HSE06 hybrid DFT run on intermetallic VRu8 (I4/mmm) (remark: doubtful: it includes the strain energy of another functional's geometry) finished: formation enthalpy = 0.07 eV/atom
DFT (PBEsol) run on Ba2Ag2ZnO2Te2 (I4/mmm) finished: incompressibility = 63 GPa
PBEsol+DMFT run on MnTiF6 (R-3) finished: largest persistent d-electron local moment in the paramagnet = 4.898 μ_B, largest instantaneous d-electron local moment = 4.908 μ_B
TM run on intermetallic NbWPd8 (P4/m) finished: formation enthalpy = -0.22 eV/atom